Calculated properties

Ag1 Ba1 Zn2 (R3m, #160), Zn_Ag×, pure-element reservoirs, 32-atom supercell by r2SCAN+SOC (remark: doubtful: it includes the strain energy of another functional's geometry) => E_f 0.0 eV
Ag1 C1 N1 O1 (Cmcm, #63), Fe_Ag, sublattice concentration 1/8 by r2SCAN+rVV10 => total magnetization of the cell 3 μ_B, largest single-site spin moment (m_max) 2.855 μ_B